DFT results

Compound; System; Theory; Remark; net per-cycle Ru growth at 100 °C [atoms/nm²]; net per-cycle Ru growth at 200 °C [atoms/nm²]; net per-cycle Ru growth at 300 °C [atoms/nm²]; net per-cycle Ru growth at 400 °C [atoms/nm²]
thermal ALD of Ru on Ru(0001) from Ru(dmpd)2, then CH3CH2OH; doses: 10 Pa for 2 s then 100 Pa for 10 s, with 5 s purges, dmpd: 2,4-dimethylpentadienyl; a mean-field microkinetic model on rev-vdW-DF2 (worse than guessing on published processes); "this model missed its lab check; the model has no sink for the precursor's carbon, so any that stays limits growth; no growth of Ru, with solid C favoured; that may be false, as this functional puts deposition too far uphill"; 0.00; 0.00; 0.00; 0.00